DFT results

Within r2SCAN, NbHf3C4 (space group Pmmm, #47) is found to have a resistivity ρ at 300 K of 19 μΩ·cm.
NbW3CN3 (space group Pmm2, #25) was studied in PBEsol, where its resistivity ρ at 300 K equals 22 μΩ·cm.
PdNiGeSi (space group Pmc2_1, #26) was studied in r2SCAN, where its resistivity ρ at 300 K equals 15 μΩ·cm.
Within r2SCAN, Zr4InB2S (space group P-6m2, #187) is found to have a resistivity ρ at 300 K of 46 μΩ·cm.
ZrCuAg (space group P4/nmm) was studied in PBEsol, where its resistivity ρ at 300 K equals 25 μΩ·cm.
Within r2SCAN, Y3Ru2Ga (space group P4/mmm) is found to have a resistivity ρ at 300 K of 12 μΩ·cm.
Within PBEsol, InAuAs2 (space group P2/m) is found to have a resistivity ρ at 300 K of 23 μΩ·cm.
Within PBEsol, ScZrNi4Ga2 (space group P-6m2, #187) is found to have a resistivity ρ at 300 K of 27 μΩ·cm.